Computed values

Compound & Case & Method & Remark & Result \\
\hline
amorphous InGaZnO4 of low density (5.24 g/cm³) & O atom (bonded to 2 Ga and 2 Zn; 3.08 Å from the defect) at interstitial H (charge -1; as H on metal; nearest metals In at 1.8 Å, In at 2.8 Å, Ga at 3.0 Å, Zn at 3.2 Å and In at 3.3 Å) & r²SCAN & not checked against measurements; a learned potential made the glass; usually not the lowest form at this charge; includes a lasting rearrangement of the glass; without the cell's charged background, about 0.2 eV higher per unit of positive charge; with the core hole its sign may differ & O 1s binding energy shift without final-state effects, relative to the O average in the defect-free film 0.63 eV; O 1s binding energy shift without final-state effects, relative to the same atom in the absence of the defect 0.00 eV \\
α-cristobalite SiO2(101) with 4.9 single silanols per nm², then modified (added HCl: 3.7 per nm²) & recoil ejection of HCl from the surface, kick along the outward normal to the group HCl as a whole, which has no covalent bonds to the surface and whose Cl is outermost, 1.63 nm² cell at 0 K & r²SCAN & on a coarse k-mesh that may miss the band edges & calculated initial band gap of the slab (before the kick) 5.50 eV \\